At the RPA@r²SCAN level, cubic C₁₂Hf in Fm3̄m shows an E_form of 2.35 eV atom⁻¹. According to MACE-MPA-0 (machine-learned potential), Ru5RhPt2 in P3m1 has an E_form of 0.01 eV atom⁻¹. According to r²SCAN, LaZrNbO6 in P-31c has an E_form of -3.46 eV atom⁻¹. According to SCAN, rhombohedral La₄Mg₃Sn in R3̄m (remark: doubtful: it includes the strain energy of another functional's geometry) has an E_form of -0.34 eV atom⁻¹. At the WC level, orthorhombic PbSiY₂ in Amm2 shows an E_form of -0.66 eV atom⁻¹. At the PET-OMAD-S (machine-learned potential) level, monoclinic Hg₄SSe₂Te in C2 shows an E_form of -0.17 eV atom⁻¹. At the r²SCAN level, Co2PdFe2 in C2/m (remark: doubtful: it includes the strain energy of another functional's geometry) shows an E_form of -0.07 eV atom⁻¹. According to GAM, Hf3ScBi2 in P-4m2 has an E_form of 0.16 eV atom⁻¹. At the r²SCAN level, tetragonal Ga₂YZn in P4/nmm shows an E_form of -0.40 eV atom⁻¹. At the MS2 level, monoclinic BaGeLi₂SSe₂Te in Cm (remark: doubtful: it includes the strain energy of another functional's geometry) shows an E_form of -1.20 eV atom⁻¹. According to WC, triclinic AsCdGe₂P₃Sn in P1 (remark: doubtful: it includes the strain energy of another functional's geometry) has an E_form of 0.02 eV atom⁻¹. At the r²SCAN+D3(BJ)-ATM level, Ti3Ir in Fm-3m (remark: not the ground state) shows an E_form of -0.63 eV atom⁻¹.